Computed values

Q: What does transition-state theory on r²SCAN+rVV10 give for the reaction Mo(CO)6 → Mo(CO)5* + CO* at a full inhibitor layer of butanoic acid (bound by nPrCOOH → C4H7O2* + ½ H2; 5.6 per nm²) on bare TiN(100) (1.78 nm² cell, gas at 10 Pa) (remark: not checked against measurements; from a constrained structure, not a true saddle; its electronic state is in doubt; the final products' energy is unknown; with estimated vibrations)?
A: The base-10 logarithm of the per-site net rate in s⁻¹ at 150 °C, assuming no competing reactions is -51.2, the base-10 logarithm of the per-site net rate in s⁻¹ at 250 °C, assuming no competing reactions is -41.8 and the base-10 logarithm of the per-site net rate in s⁻¹ at 350 °C, assuming no competing reactions is -35.3.

Q: What does transition-state theory on optB88-vdW//r²SCAN+rVV10 give for the reaction Si-H* + Ru(EtCp)2 → Si-Ru(EtCp)* + EtCpH (Ru(EtCp)2 = bis(ethylcyclopentadienyl)ruthenium) at a full inhibitor layer of butanethiol (bound by BuSH + NH2* → C4H9S* + NH3; 3.4 per nm²) on Si(100)-(2×1), with one NH2 and one H on each dimer, and every NH2 on the same side of the row (1.18 nm² cell, gas at 10 Pa) (remark: not checked against measurements; with estimated vibrations)?
A: The base-10 logarithm of the per-site net rate in s⁻¹ at 150 °C, assuming no competing reactions is -21.6, the base-10 logarithm of the per-site net rate in s⁻¹ at 250 °C, assuming no competing reactions is -18.1 and the base-10 logarithm of the per-site net rate in s⁻¹ at 350 °C, assuming no competing reactions is -15.7.

Q: What does transition-state theory on r²SCAN+rVV10 give for the reaction Ru(EtCp)2 → Ru(EtCp)* + EtCp* (Ru(EtCp)2 = bis(ethylcyclopentadienyl)ruthenium) at a full inhibitor layer of butanoic acid (bound by nPrCOOH → C4H7O2* + ½ H2; 6.1 per nm²) on clean (111) surface of copper (in-plane cell area 1.48 nm², pressure of the gas 10 Pa) (remark: not checked against measurements; a surface atom is drawn up, over an unknown barrier; from a constrained structure, not a true saddle; the final products' energy is unknown; the inhibitors move aside, over an unknown barrier; with estimated vibrations)?
A: The base-10 logarithm of the per-site net rate in s⁻¹ at 150 °C, assuming no competing reactions is -48.1, the base-10 logarithm of the per-site net rate in s⁻¹ at 250 °C, assuming no competing reactions is -39.0 and the base-10 logarithm of the per-site net rate in s⁻¹ at 350 °C, assuming no competing reactions is -32.8.

Q: What does transition-state theory on r²SCAN+rVV10 give for the reaction Ru(tmm)(CO)3 → Ru(tmm)(CO)2* + CO (Ru(tmm)(CO)3 = tricarbonyl(trimethylenemethane)ruthenium) on adsorbate-free amorphous Al2O3 (in-plane cell area 1.11 nm², pressure of the gas 10 Pa) (remark: this method missed its lab check on sticking probabilities; one patch of a glass that a learned potential made; the adsorbed molecule has a nearly broken bond)?
A: The base-10 logarithm of the per-site net rate in s⁻¹ at 150 °C, assuming no competing reactions is -2.0, the base-10 logarithm of the per-site net rate in s⁻¹ at 250 °C, assuming no competing reactions is -0.3, the base-10 logarithm of the per-site net rate in s⁻¹ at 350 °C, assuming no competing reactions is -0.1 and the base-10 logarithm of the per-site net rate in s⁻¹ at 450 °C, assuming no competing reactions is 0.0.

Q: What does transition-state theory on r²SCAN+rVV10 give for the reaction MoCl5 → MoCl4* + Cl* on (2×2)-O/Ru(0001) with 1/4 ML of O at hcp sites (in-plane cell area 1.01 nm², pressure of the gas 10 Pa) (remark: this method missed its lab check on sticking probabilities)?
A: The base-10 logarithm of the per-site net rate in s⁻¹ at 150 °C, assuming no competing reactions is 4.2, the base-10 logarithm of the per-site net rate in s⁻¹ at 250 °C, assuming no competing reactions is 4.1, the base-10 logarithm of the per-site net rate in s⁻¹ at 350 °C, assuming no competing reactions is 4.1 and the base-10 logarithm of the per-site net rate in s⁻¹ at 450 °C, assuming no competing reactions is 3.9.

Task: estimate the transition-state theory on optB88-vdW//r²SCAN+rVV10 result for the reaction Al(iBu)3 → Al(iBu)2* + iBu* (Al(iBu)3 = triisobutylaluminium) at a full inhibitor layer of butanethiol (bound by BuSH → C4H9S* + ½ H2; 6.1 per nm²), less one molecule per cell, on clean (110) surface of tungsten (in-plane cell area 1.48 nm², pressure of the gas 10 Pa) (remark: not checked against measurements; from a constrained structure, not a true saddle; the final products' energy is unknown; the inhibitors move aside, over an unknown barrier; the reference layer relaxed to a lower form; with estimated vibrations).
Answer: base-10 logarithm of the per-site net rate in s⁻¹ at 150 °C, assuming no competing reactions -73.6, base-10 logarithm of the per-site net rate in s⁻¹ at 250 °C, assuming no competing reactions -60.2 and base-10 logarithm of the per-site net rate in s⁻¹ at 350 °C, assuming no competing reactions -51.2

Q: What does transition-state theory on ωB97M-V//r²SCAN+rVV10 give for the reaction Ru(tmm)(CO)3 → Ru(tmm)(CO)2* + CO (Ru(tmm)(CO)3 = tricarbonyl(trimethylenemethane)ruthenium) at a full inhibitor layer of octylphosphonic acid (bound by OctPO3H2 + NH2* → PC8H18O3* + NH3; 4.3 per nm²), less one molecule per cell, on a-Si3N4 with an areal density of 4.3 per nm² for NH2 and 4.3 per nm² for NH (in-plane cell area 1.16 nm², pressure of the gas 10 Pa) (remark: not checked against measurements; a lower path may exist; a structure isn't fully relaxed; energies may be too low, as the slab itself rearranged; from a constrained structure, not a true saddle; its edge-sharing tetrahedra may be unusually reactive; one patch of a glass that a learned potential made; the final products' energy is unknown; the reference layer relaxed to a lower form; the slab has a lower form; with estimated vibrations)?
A: The base-10 logarithm of the per-site net rate in s⁻¹ at 150 °C, assuming no competing reactions is -69.8, the base-10 logarithm of the per-site net rate in s⁻¹ at 250 °C, assuming no competing reactions is -56.5 and the base-10 logarithm of the per-site net rate in s⁻¹ at 350 °C, assuming no competing reactions is -47.4.

Q: What does transition-state theory on r²SCAN+rVV10 give for the reaction [C8H17O3P]H* + Hf(NMe2)4 → [C8H17O3P]Hf(NMe2)3* + HNMe2 (Hf(NMe2)4 = tetrakis(dimethylamido)hafnium) at a full inhibitor layer of octylphosphonic acid (bound by OctPO3H2 + OH* → PC8H18O3* + H2O; 4.1 per nm²) on a-SiO2 (4.1 OH/nm²) (in-plane cell area 1.45 nm², pressure of the gas 10 Pa) (remark: not checked against measurements; a product has no bond to the surface, and might desorb; one patch of a glass that a learned potential made; other bonds change too; the slab has a lower form; with estimated vibrations)?
A: The base-10 logarithm of the per-site net rate in s⁻¹ at 150 °C, assuming no competing reactions is -19.1, the base-10 logarithm of the per-site net rate in s⁻¹ at 250 °C, assuming no competing reactions is -16.5 and the base-10 logarithm of the per-site net rate in s⁻¹ at 350 °C, assuming no competing reactions is -14.7.

Q: What does transition-state theory on HSE06-D3(BJ)//r²SCAN+rVV10 give for the reaction C8H11O2Si* + H2O → C8H12O3Si + H* at a full inhibitor layer of trimethoxy(phenyl)silane (bound by SiPh(OMe)3 + H* → SiC8H11O2* + CH4O; 2.5 per nm²) on a-HfO2 (6.7 OH/nm²) (in-plane cell area 1.19 nm², pressure of the gas 10 Pa) (remark: r2SCAN+rVV10 missed its lab check on layers' densities and losses; a higher saddle may lie on the way; one patch of a glass that a learned potential made; the loss may only thin the layer; with estimated vibrations)?
A: The base-10 logarithm of the per-site net rate in s⁻¹ at 150 °C, assuming no competing reactions is -8.5, the base-10 logarithm of the per-site net rate in s⁻¹ at 250 °C, assuming no competing reactions is -6.3, the base-10 logarithm of the per-site net rate in s⁻¹ at 350 °C, assuming no competing reactions is -4.7 and the base-10 logarithm of the per-site net rate in s⁻¹ at 450 °C, assuming no competing reactions is -3.6.

Task: estimate the transition-state theory on HSE06-D3(BJ)//r²SCAN+rVV10 result for the reaction Ru(PhEt)(Et-chd) → RuC8H12* + C8H10* (and then C8H10 leaves to the gas; Ru(PhEt)(Et-chd) = (1-ethyl-1,4-cyclohexadiene)(ethylbenzene)ruthenium) on a-Ta2O5 (4.7 OH/nm²) (in-plane cell area 1.27 nm², pressure of the gas 10 Pa) (remark: r2SCAN+rVV10 missed its lab check on sticking probabilities; a lower path may exist; an upper limit; crowded by its periodic images; one patch of a glass that a learned potential made; the saddle may be that of another motion; the slab has a lower form).
Answer: base-10 logarithm of the per-site net rate in s⁻¹ at 150 °C, assuming no competing reactions -9.1, base-10 logarithm of the per-site net rate in s⁻¹ at 250 °C, assuming no competing reactions -4.9, base-10 logarithm of the per-site net rate in s⁻¹ at 350 °C, assuming no competing reactions -3.5 and base-10 logarithm of the per-site net rate in s⁻¹ at 450 °C, assuming no competing reactions -3.2

Task: estimate the transition-state theory on optB88-vdW//r²SCAN+rVV10 result for the reaction O-H* + Hf(NEtMe)4 → O-Hf(NEtMe)3* + HNEtMe (Hf(NEtMe)4 = tetrakis(ethylmethylamido)hafnium) on OH/4H-SiC(0001) (one OH on every first-layer Si) (in-plane cell area 1.80 nm², pressure of the gas 10 Pa) (remark: r2SCAN+rVV10 missed its lab check on sticking probabilities; on the hexagonally stacked one of this polytype's two terraces).
Answer: base-10 logarithm of the per-site net rate in s⁻¹ at 150 °C, assuming no competing reactions 4.1, base-10 logarithm of the per-site net rate in s⁻¹ at 250 °C, assuming no competing reactions 4.0, base-10 logarithm of the per-site net rate in s⁻¹ at 350 °C, assuming no competing reactions 3.5 and base-10 logarithm of the per-site net rate in s⁻¹ at 450 °C, assuming no competing reactions 2.7

Task: estimate the transition-state theory on optB88-vdW//r²SCAN+rVV10 result for the reaction MoCl5 → MoCl4* + Cl* at a full inhibitor layer of butanethiol (bound by BuSH → C4H9S* + ½ H2; 5.0 per nm²), less one molecule per cell, on Mo(110) + (2×1)-O(3-fold hollow) at θ = 1/2 (in-plane cell area 1.82 nm², pressure of the gas 10 Pa) (remark: not checked against measurements; a product has no bond to the surface, and might desorb; an unconfirmed saddle; each molecule is taken to wait as the bound ion; the adsorbed precursor is ionized, so this holds only at about one per cell; the product can fall back, so it assumes a further step that takes 1 s; the reference layer relaxed to a lower form; with estimated vibrations).
Answer: base-10 logarithm of the per-site net rate in s⁻¹ at 250 °C, assuming no competing reactions -1.3, base-10 logarithm of the per-site net rate in s⁻¹ at 400 °C, assuming no competing reactions -3.5 and base-10 logarithm of the per-site net rate in s⁻¹ at 550 °C, assuming no competing reactions -5.4

Task: estimate the transition-state theory on rev-vdW-DF2//r²SCAN+rVV10 result for the reaction Hf(NMe2)4 → C8H23HfN4* + H* (by C-H scission, with the H going to the surface's N; Hf(NMe2)4 = tetrakis(dimethylamido)hafnium) on bare TaN(100), cubic phase, distorted (in-plane cell area 1.54 nm², pressure of the gas 10 Pa) (remark: this method missed its lab check on sticking probabilities; a structure isn't fully relaxed; includes a rearrangement of the surface; its electronic state is in doubt; the ideal slab's distortion is peculiar to this cell; the product can fall back, so it assumes a further step that takes 1 s; with estimated vibrations).
Answer: base-10 logarithm of the per-site net rate in s⁻¹ at 150 °C, assuming no competing reactions -14.5, base-10 logarithm of the per-site net rate in s⁻¹ at 250 °C, assuming no competing reactions -12.2, base-10 logarithm of the per-site net rate in s⁻¹ at 350 °C, assuming no competing reactions -10.6 and base-10 logarithm of the per-site net rate in s⁻¹ at 450 °C, assuming no competing reactions -9.4

Q: What does transition-state theory on r²SCAN+rVV10 give for the reaction MoO2Cl2 → MoO2Cl* + Cl* at a full inhibitor layer of (dimethylamino)trimethylsilane (bound by SiMe3(NMe2) → SiC5H14N* + ½ H2; 1.9 per nm²) on clean (111) surface of iridium (in-plane cell area 1.59 nm², pressure of the gas 10 Pa) (remark: not checked against measurements; from a constrained structure, not a true saddle; the inhibitors move aside, over an unknown barrier; the product can fall back, so it assumes a further step that takes 1 s; the top may be a constrained point on the way into the layer; with estimated vibrations)?
A: The base-10 logarithm of the per-site net rate in s⁻¹ at 250 °C, assuming no competing reactions is 0.5, the base-10 logarithm of the per-site net rate in s⁻¹ at 400 °C, assuming no competing reactions is -2.4 and the base-10 logarithm of the per-site net rate in s⁻¹ at 550 °C, assuming no competing reactions is -4.4.

Task: estimate the transition-state theory on rev-vdW-DF2//r²SCAN+rVV10 result for the reaction MoO2Cl2 → MoO2Cl* + Cl* at a full inhibitor layer of butylphosphonic acid (bound by BuPO3H2 → PC4H10O3* + ½ H2; 4.8 per nm²), less one molecule per cell, on clean (111) surface of platinum (in-plane cell area 1.67 nm², pressure of the gas 10 Pa) (remark: not checked against measurements; an unconfirmed saddle; the product can fall back, so it assumes a further step that takes 1 s; the reference layer relaxed to a lower form; with estimated vibrations).
Answer: base-10 logarithm of the per-site net rate in s⁻¹ at 250 °C, assuming no competing reactions -4.2, base-10 logarithm of the per-site net rate in s⁻¹ at 400 °C, assuming no competing reactions -5.9 and base-10 logarithm of the per-site net rate in s⁻¹ at 550 °C, assuming no competing reactions -7.2